Simulation summary

When a Si vacancy near the interface of nitrided SiO2 on the polar faces of 4H-SiC (3.8 Å into the 4H-SiC from interface 2, the C face, (000-1), of 4H-SiC against nitrided SiO2, at a site bonded to 4 C) is calculated with HSE (remark: one site in one model), the net magnetic moment (spin only) in charge state -1 is 3 μ_B, the smallest C-C interatomic distance across the vacant site (charge state -1) is 3.30 angstrom and the maximum Hirshfeld spin moment on a single atom (C), charge state -1 is 0.52 μ_B.